Simulation summary

Formula & Space group & Case & Functional & Mean outward shift of the defect site's first shell of neighbours [Å] & Largest shift of a host atom [Å] \\
\hline
Sb$_2$Se$_2$Te & R3m, no. 160 & neutral Sb vacancy ($\mathrm{V_{Sb}}$) (next to 6 Se), 35 atoms per supercell & rev-vdW-DF2 & 0.043 & 0.120 \\